{"formula": "GaInAlBSbAs3", "sg": "Pm, no. 6", "xc": "LAK", "remark": "doubtful: it includes the strain energy of another functional's geometry", "formation energy referenced to the Pm phases of AlInGaBAs4 and AlInGaBSb4 [meV/atom]": -9.695}
{"formula": "AlInGaBSb3As", "sg": "Pm", "xc": "LAK", "remark": "doubtful: it includes the strain energy of another functional's geometry", "formation energy referenced to the Pm phases of AlInGaBAs4 and AlInGaBSb4 [meV/atom]": 62.5}